gaseous SnFCl⁺ (doublet, cation of: chlorofluorotin) was studied in ωB97X-D3(BJ), where its zero-point energy equals 0.073 eV.

Within HSE06, F_O in the Ti3AlC(001)/m-HfO2(001)/Ti3AlC(001) stack (2.7 angstrom from the electrode's outer atomic plane at interface no. 1, bonding partners 2 Hf and 1 Ti, 7.5×10¹³ per square centimetre) (remark: one site in one model; the defect moves or rebonds away from this site; run without spin; only its sign was checked against measurements) is found to have a shift of the electron barrier (positive if the effective work function rises) of 0.09 eV.

Within PBEsol, yttrium rhodium germanide (YRh2Ge2) (I4/mmm, tetragonal) (relaxed using the r2SCAN functional) is found to have a product ρλ of resistivity and mean free path (constant mean free path, along a) of 19.7 ×10⁻¹⁶ Ω m², a product ρλ of resistivity and mean free path (constant mean free path, along c) of 11.3 ×10⁻¹⁶ Ω m² and a product ρλ of resistivity and mean free path (constant mean free path, from the conductivity's mean over directions) of 15.8 ×10⁻¹⁶ Ω m².

Within scalar-relativistic r2SCAN, the hydrogen–calcium neutral-atom pair in isolation (collision: head-on, energy: CM frame, electronic state: lowest found) (remark: not checked against measurements) is found to have a distance of closest approach (at 1000 eV) of 0.1343 Å and a distance of closest approach (at 3000 eV) of 0.0637 Å.

Within B3LYP-D4/C-PCM, the aqueous cleavage of the Si-O bond of SiF2-O in the ring SiF2O(SiH2O)3 (a cluster model of SiO2) by HF (3 additional explicit water molecules, 1 M etchant, associative mechanism) (remark: this method missed its lab check) is found to have a Gibbs energy rise at 25 °C (between the two points that set ωB97M-V's barrier) of 56.1 kJ/mol.

Within ωB97M-V//ωB97X-D3(BJ), gaseous CFBrI (name: bromofluoroiodomethyl radical) is found to have a C 2p share of the extra electron's orbital in the relaxed anion of 29 %, a I 5p share of the extra electron's orbital in the relaxed anion of 28 %, a C 2s share of the extra electron's orbital in the relaxed anion of 18 %, a Br 4p share of the extra electron's orbital in the relaxed anion of 16 %, a F 2p share of the extra electron's orbital in the relaxed anion of 6 % and a root-mean-square radius of the extra electron's orbital in the relaxed anion of 2.0 Å.

Within PBE0-D3(BJ)//ωB97X-D3(BJ), dissociative electron capture by gaseous C2H2 to give CH⁻ and CH (parent molecule: acetylene) (remark: not checked against measurements) is found to have a thermochemical threshold energy at 0 K of 8.56 eV.

HfO2 in space group Pca2₁ (No. 29) (biaxial strain -3% in the (101) film plane, domain-wall-free switching through Pbcm with oxygen anions penetrating the cation planes) was studied in LDA (remark: the same calculation in r2SCAN+rVV10 missed its lab check; real films switch at far lower fields), where its intrinsic coercive field from the path's steepest slope (forward) equals 15.0 MV/cm and its intrinsic coercive field from the path's steepest slope (backward) equals 14.9 MV/cm.

Within CCSD(T)//ωB97X-D3(BJ), the SO2⁺ + OH + 2e⁻ channel in electron ionization of gas-phase SO2(OH) (remark: not checked against measurements) is found to have a thermochemical threshold energy at 0 K of 13.38 eV.

the gas-phase dissociative electron attachment e⁻ + RhH(chd) → Rh(chd)⁻ + H (chd: 1,3-cyclohexadiene) was studied in PBE0-D3(BJ)//ωB97X-D3(BJ) (remark: not checked against measurements), where its thermochemical threshold energy at 0 K equals 2.45 eV.

the Σ9 (552)/(-1-12)[1-10] asymmetric tilt grain boundary in bcc W was studied in PBEsol (remark: not checked against measurements; the cut leaves faces that lie above the crystal's plain ones), where its work of separation equals 5.42 J/m².

Within B3LYP-D4/C-PCM with no outer waters, the [Hf(C2O4)(H2O)6]2+ cation in aqueous media (square antiprismatic, singlet, ligand bound by 2 carboxyl O; ligand, in any protonation state: oxalate) is found to have a highest harmonic wavenumber of 3812 cm-1.

the aqueous cleavage of the Si-C bond of Si(OH)2F-CH2SiH3 (a cluster model of SiC or SiCO) by OH⁻ (3 further explicit waters, etchant at 1 mol/L, associative path) was studied in DLPNO-CCSD(T)/CBS//B3LYP-D4 plus ωB97M-V/SMD solvation (remark: this method missed its lab check), where its Gibbs energy of the reactant complex relative to the separated reactants (25 °C) equals -20.8 kJ/mol, its Gibbs energy of the first transition state relative to the separated reactants (Si-O forms and 2 H transfers, 25 °C) equals 42.5 kJ/mol, its Gibbs energy of the intermediate relative to the separated reactants (adduct, 25 °C) equals 0.0 kJ/mol, its Gibbs energy of the second transition state relative to the separated reactants (Si-C breaks and H transfer, 25 °C) equals 95.5 kJ/mol and its Gibbs energy of the product complex relative to the separated reactants (25 °C) equals -98.2 kJ/mol.

The reaction CH3O3S* → CH3* + O3S* at a full inhibitor layer of methanesulfonic acid (bound by MeSO3H → CH3SO3* + ½ H2; 5.7 per nm²) on bare Ru(0001) (1.57 nm² cell) was studied in transition-state theory on optB88-vdW//r2SCAN+rVV10 (remark: r2SCAN+rVV10 missed its lab check on layers' densities and losses; a product that is written as adsorbed lies loose; faster ways of decomposing weren't searched; the product can fall back, so it assumes a further step that takes 1 s; the products may lie far above their lowest places), where its log10 of the net rate per site in s⁻¹, ignoring competing reactions (150 °C) equals -11.5, its log10 of the net rate per site in s⁻¹, ignoring competing reactions (250 °C) equals -9.3, its log10 of the net rate per site in s⁻¹, ignoring competing reactions (350 °C) equals -7.8 and its log10 of the net rate per site in s⁻¹, ignoring competing reactions (450 °C) equals -6.7.

Within ωB97M-V/SMD//B3LYP-D4 with 12 explicit outer waters and a learned potential's vibrations, the aqueous conversion of [VOF3(H2O)]⁻ (square pyramidal, doublet) to [VOF3(H2O)2]⁻ (octahedral, doublet) (reaction balanced with liquid water) (remark: not checked against measurements; unsure by about 10 kJ/mol) is found to have a standard Gibbs energy change at 25 °C of 12.0 kJ/mol.

Within r²SCAN, P on the O site in α-aluminium oxide (R-3c, rhombohedral) (charge +1, atom: O with 1 P at 1.84 Å and 3 Al at 1.92 to 2.09 Å, 1.8 Å from the defect) is found to have a Bader charge of O (ground state) of -1.57 e and a change in the Bader charge of O (from the perfect crystal) of 0.10 e.

MeCHO adsorbed on dried amorphous SiO2, with strained, exposed Si and 1.4 free OH per nm² (coverage 0.69 × 10¹⁴ cm⁻², molecular state) was studied in HSE06-D3//r2SCAN+rVV10 (remark: the same calculation in r2SCAN+rVV10 missed its lab check; one small patch, and a learned potential made the glass; the surface is metastable, as it has a lower form; at best metastable, as a reacted form is lower in r2SCAN+rVV10), where its adsorption energy (negative if bound) equals -1.18 eV.

A Zn atom (bonded to 4 O; 2.88 Å from the defect) at interstitial H (charge -1; as a hydroxyl; nearest metals Ga at 2.4 Å, Zn at 2.5 Å, Zn at 2.5 Å, Zn at 2.9 Å and Ga at 3.1 Å) in amorphous InGaZnO4 of low density (5.53 g/cm³) was studied in LAK on r2SCAN geometries (remark: such values missed their lab check; a learned potential made the glass; it may ionize in a larger cell; metals trap two of the electrons, and in HSE06 such forms are almost never as stable as charge +1; includes a lasting rearrangement of the glass), where its quadrupole coupling C_Q of ⁶⁷Zn equals 25.4 MHz.

Within B2GP-PLYP-D3(BJ)//ωB97X-D3(BJ), gaseous LiCp (name: (cyclopentadienyl)lithium) (remark: not checked against measurements) is found to have a vertical ionization energy of 8.06 eV and an adiabatic ionization energy of 7.63 eV.

Within HSE06 on r2SCAN geometries, a Ga atom (bonded to 5 O at 1.81 to 2.04 Å) in amorphous 1:3:2 indium-gallium-zinc oxide (pristine, quenched model 7) (remark: such values missed their lab check; a learned potential made the glass) is found to have a quadrupole coupling C_Q of ⁷¹Ga of -15.8 MHz.

Within r2SCAN+rVV10, OH adsorbed on hydroxylated wurtzite ZnO(10-10), with 3.0 terminal OH, 3.0 bridging OH and 3.0 H2O per nm² (coverage 0.75 per nm², intact) (remark: not checked against measurements; the gap nearly closes, so it's sensitive to the cell and method; at best metastable, as a reacted form is lower in r2SCAN+rVV10) is found to have an adsorption energy (negative if bound) of -0.89 eV.

CF3 on Si(100)-(2×1) with each dimer atom capped by a single H (coverage 0.85 × 10¹⁴ cm⁻², molecular state) was studied in RPBE-D3//r2SCAN+rVV10 (remark: not checked against measurements; at best metastable, as a reacted form is lower in r2SCAN+rVV10; a bond of the surface opens), where its adsorption energy (negative if bound) equals -0.74 eV.

an O vacancy with added H near the interface of amorphous Al2O3 on β-Ga2O3(-201) (1.1 Å into the amorphous Al2O3 from interface 1) was studied in HSE06 (remark: one site in one model; the passivant doesn't stay bonded at the defect; a nearby site is lower; a lower state of another sort isn't counted; this method missed its lab check), where its transition level above valence band of β-Ga2O3 (+3/+1) equals 2.68 eV.

Within r²SCAN, an In atom (bonded to 5 O; to 4 O without the defect; 2.92 Å from the defect) at interstitial H (charge -1; as a hydroxyl; nearest metals In at 2.5 Å, Zn at 2.6 Å, In at 2.7 Å, In at 2.9 Å and In at 2.9 Å) in amorphous In-Zn oxide (In:Zn = 2:1) (remark: not checked against measurements; a learned potential made the glass; it may ionize in a larger cell; metals trap two of the electrons, and in HSE06 such forms are almost never as stable as charge +1; includes a lasting rearrangement of the glass; without the cell's charged background, about 0.2 eV higher per unit of positive charge; with the core hole its sign may differ) is found to have an initial-state In 1s binding-energy shift (relative to its element's mean in the defect-free film) of 0.15 eV and an initial-state In 1s binding-energy shift (relative to the same atom without the defect) of -0.09 eV.

Mg at the bcc Mo Σ9 (221)[1-10] symmetric tilt GB (on a Mo site at a distance of 0.8 Å from the grain boundary plane, 1 solute atom per 0.89 nm² of boundary) was studied in r²SCAN (remark: this method missed its lab check), where its segregation energy from a substitutional site in bulk Mo (negative if bound) equals -0.12 eV.

Within HSE06 on r2SCAN geometries, an O atom (bonded to 2 In, 1 Ga and 1 Zn; 3.67 Å from the defect) at interstitial H (charge +1; as a hydroxyl; nearest metals In at 2.4 Å, In at 2.5 Å, Ga at 2.6 Å, In at 2.8 Å and In at 3.0 Å) in amorphous 2:1:1 indium-gallium-zinc oxide (remark: such values missed their lab check; a learned potential made the glass) is found to have a quadrupole coupling C_Q of ¹⁷O of -2.22 MHz.

Within scalar-relativistic r2SCAN, the phosphorus–argon neutral-atom pair in isolation (lowest-lying electronic state obtained) is found to have an energy of the next electron configuration found above the lowest (0.15 Å apart) of 0.10 eV, an energy of the next electron configuration found above the lowest (0.2 Å apart) of 0.54 eV, an energy of the next electron configuration found above the lowest (0.25 Å apart) of 0.49 eV, an energy of the next electron configuration found above the lowest (0.3 Å apart) of 0.44 eV, an energy of the next electron configuration found above the lowest (0.7 Å apart) of 0.15 eV and an energy of the next electron configuration found above the lowest (0.8 Å apart) of 0.18 eV.

oxygen vacancy (V_O) in the vicinity of the SiO2/GaN(1-100) interface (distance to interface 2 = 3.5 Å, in a-SiO2, Si coordination number 2) was studied in HISS (remark: one site in one model; a metastable level in HSE06; the same calculation in HSE06 missed its lab check), where its transition level above valence band of GaN (+2/+1) equals 3.01 eV and its transition level above valence band of GaN (+1/0) equals 2.13 eV.

Within r2SCAN ΔSCF, a complex of Al on the Hf site and a H interstitial defect in ordered Hf0.5Zr0.5O2 (Pc, monoclinic) (polar orthorhombic phase, Hf and Zr in alternate (001) planes, charge 0, atom: O with 1 H at 0.98 Å, 1 Al at 1.97 Å, 1 Hf at 2.42 Å and 1 Zr at 2.43 Å, 1.0 Å from the defect) (remark: such values missed their lab check) is found to have a core-level O 1s binding-energy shift (relative to the same site in the perfect crystal) of 1.80 eV, a core-level O 1s binding-energy shift (relative to the mean over O's sites in the perfect crystal) of 1.58 eV, an initial-state part of the O 1s shift (relative to the same site in the perfect crystal) of 1.09 eV and a final-state (screening) part of the O 1s shift (relative to the same site in the perfect crystal) of 0.71 eV.

the gas-phase ion-pair formation e⁻ + SiHMe2Cl → SiHMeCl⁺ + CH3⁻ + e⁻ was studied in CCSD(T)//ωB97X-D3(BJ) (remark: not checked against measurements), where its thermochemical threshold energy at 0 K equals 11.12 eV.

Within LC-ωPBE-D3(BJ)/SMD//B3LYP-D4, Si–N bond cleavage in the silicon oxynitride cluster model Si(OSiH3)2(OH)-NHSiH3 by H3PO4 in aqueous solution (3 additional explicit water molecules, 1 M etchant, associative mechanism) (remark: this method missed its lab check; ωB97M-V's Si-N barriers are far below those from measured etch rates) is found to have a Gibbs energy barrier at 25 °C (largest rise from the reactants or any minimum reached first) of 37.6 kJ/mol and a log10 of the Eyring rate per bond in s⁻¹ (25 °C, 1 mol/L of etchant) of 6.2.

cementite-type Pd3P was studied in RPBE//rev-vdW-DF2 (remark: not checked against measurements; counts from a falsely ferromagnetic state of an element), where its harmonic enthalpy of formation at 298 K (from solid Pd and black phosphorus) equals -0.486 eV/atom.